Simulation summary

* zero-bias MIM junction of FE Hf<sub>0.5</sub>Zr<sub>0.5</sub>O<sub>2</sub>(001) (Pca2_1) with W(110) on both sides, 8 cation planes thick, ordered alloy, bcc W strained to fit the film, abrupt single-domain model, polarization counted from cubic fluorite, with 1/2 O removed for each outermost cation at its top interface, polarized away from the top interface, at the interface that the polarization points toward: r2SCAN+rVV10 (remark: not checked against measurements) areal density of contacts from the film's Hf to the electrode's W 15.1 per nm², shortest length of contacts from the film's Hf to the electrode's W 2.84 Å, mean length of contacts from the film's Hf to the electrode's W 3.30 Å